Calculated properties

PBE0-D3(BJ)/SMD//B3LYP-D4 gives the aqueous cleavage of the Si-Cl bond of Si(SiH3)3-Cl (a cluster model of silicon after a halogen's etch) by acid hydrolysis with H3O⁺ (6 further explicit waters, etchant at 1 mol/L, direct path with no adduct) (remark: this method missed its lab check; probably too high, as the hydronium must stay beside the bond) a Gibbs free energy barrier at 25 °C (largest rise from the reactants or any preceding minimum) of 49.5 kJ mol⁻¹ and a log10 of the Eyring rate constant per bond (s⁻¹) at 25 °C and 1 M etchant of 4.1.
ωB97M-V/C-PCM//B3LYP-D4 gives the aqueous cleavage of the Si-O bond of Si(OH)2-O in the ring Si(OH)2O(SiH2O) (a cluster model of strained SiO2) by H2PO4⁻ (3 further explicit waters, etchant at 1 mol/L, associative path) (remark: this method missed its lab check) a Gibbs free energy barrier at 25 °C (largest rise from the reactants or any preceding minimum) of 5.5 kJ mol⁻¹ and a log10 of the Eyring rate constant per bond (s⁻¹) at 25 °C and 1 M etchant of 11.8.
PBE0-D3(BJ)/SMD//B3LYP-D4 predicts that aqueous Si-Ge scission with F⁻ as the etching species (Si(GeH3)(OH)2-GeH3 cluster for SiGe) (with 2 extra explicit water molecules and 1 M etchant, via an associative route) (remark: this method missed its lab check; ωB97M-V's barriers for Ge and SiGe are far above those from measured etch rates) has a Gibbs free energy barrier at 25 °C (largest rise from the reactants or any preceding minimum) of 29.8 kJ mol⁻¹ and a log10 of the Eyring rate constant per bond (s⁻¹) at 25 °C and 1 M etchant of 7.6.
r²SCAN-D4/SMD//B3LYP-D4 gives the aqueous oxidation of the Si-Si bond of SiH2(OH)-SiH3 (a cluster model of silicon) by H2SO5 (3 further explicit waters, etchant at 1 mol/L, its parts already together, multistep oxidation) (remark: this method missed its lab check) a Gibbs free energy barrier at 25 °C (largest rise from the reactants or any preceding minimum) of 53.4 kJ mol⁻¹ and a per-bond log10 TST rate (rate in s⁻¹) for 1 M preassociated etchant at T = 25 °C of 3.4.
PBE0-D3(BJ)/SMD//B3LYP-D4 gives peroxyacetic acid/HF oxidation of the Ge-H bond in the SiGe cluster model Ge(SiH3)3-H, in water (3 additional explicit water molecules, 1 M preassociated etchant, single-step oxidation) (remark: this method missed its lab check; B3LYP-D4 and ωB97M-V disagree, so the saddle may be misplaced; ωB97M-V's barriers for Ge and SiGe are far above those from measured etch rates) a Gibbs free energy barrier at 25 °C (largest rise from the reactants or any preceding minimum) of 97.6 kJ mol⁻¹ and a per-bond log10 TST rate (rate in s⁻¹) for 1 M preassociated etchant at T = 25 °C of -4.3.
PBE0-D3(BJ)/SMD//B3LYP-D4 gives the aqueous oxidation of the Si-As bond of SiH2(OH)-AsH2 (a cluster model of arsenic-doped silicon) by peracetic acid with HF (alternative pathway (not the lowest found), stepwise oxidation, +3 explicit H2O, 1 M etchant preassociated) (remark: this method missed its lab check; rough, as a constrained structure stands in for a saddle) a Gibbs free energy barrier at 25 °C (largest rise from the reactants or any preceding minimum) of 66.2 kJ mol⁻¹.
ωB97M-V/SMD//B3LYP-D4 gives the breaking of the P–O linkage by H3PO4 in water for phosphosilicate glass modeled as the PO(OH)2-OPO(OH)2 cluster (3 further explicit waters, etchant at 1 mol/L, a second alternative to the lowest path found, dissociative path) (remark: this method missed its lab check; rough, as a constrained structure stands in for a saddle) a Gibbs free energy barrier at 25 °C (largest rise from the reactants or any preceding minimum) of 122.7 kJ mol⁻¹.
ωB97M-V/SMD//B3LYP-D4 gives the SiF3-SiF3/OH⁻ etch reaction (silicon cluster model, Si-Si bond breaking, aqueous) (3 additional explicit H₂O, etchant at 1 mol L⁻¹, alternative pathway (associative) rather than the lowest found) (remark: this method missed its lab check) a Gibbs free energy barrier at 25 °C (largest rise from the reactants or any preceding minimum) of 41.1 kJ mol⁻¹.
ωB97M-V/SMD//B3LYP-D4 gives the aqueous cleavage of the Si-Sb bond of SiH2(OH)-SbH2 (a cluster model of antimony-doped silicon) by OH⁻ with N(CH3)4⁺ (associative alternative to the most favorable pathway found, 1 M etchant as a preformed complex, 3 added explicit waters) (remark: this method missed its lab check) a Gibbs free energy barrier at 25 °C (largest rise from the reactants or any preceding minimum) of 60.2 kJ mol⁻¹.
ωB97M-V/SMD//B3LYP-D4 predicts that the oxidation of Si(SiH3)(SnH3)(OH)-SiH3 (a cluster analogue of SiGeSn) at its Si-Si linkage by H2O2 in aqueous media (3 extra explicit H2O, [etchant] = 1 M, multistep oxidation pathway) (remark: this method missed its lab check) has a Gibbs free energy barrier at 25 °C (largest rise from the reactants or any preceding minimum) of 112.9 kJ mol⁻¹, a log10 of the Eyring rate constant per bond (s⁻¹) at 25 °C and 1 M etchant of -7.0 and a log10 k_Eyring (second order, per bond, k in L mol⁻¹ s⁻¹, dilute limit, 25 °C) of -7.0.
r²SCAN-D4/SMD//B3LYP-D4 gives Si–Ge bond cleavage in Si(GeH3)(OH)2-GeH3 (a cluster model of SiGe) by OH⁻ in aqueous solution (cluster-continuum, 1 added explicit waters, etchant at 1 M, addition–elimination via an adduct) (remark: this method missed its lab check; with so few waters the barrier may be far off; ωB97M-V's barriers for Ge and SiGe are far above those from measured etch rates) a Gibbs free energy barrier at 25 °C (largest rise from the reactants or any preceding minimum) of 54.9 kJ mol⁻¹ and a log10 of the Eyring rate constant per bond (s⁻¹) at 25 °C and 1 M etchant of 3.2.
DLPNO-CCSD(T)/CBS//B3LYP-D4 plus ωB97M-V/SMD solvation predicts that the wet-etch step in which aqueous OH⁻ cleaves SiH2(OH)-H at the Si-H bond (3 additional explicit H₂O, etchant at 1 mol L⁻¹, alternative pathway (associative) rather than the lowest found) (remark: this method missed its lab check) has a Gibbs free energy barrier at 25 °C (largest rise from the reactants or any preceding minimum) of 73.0 kJ mol⁻¹.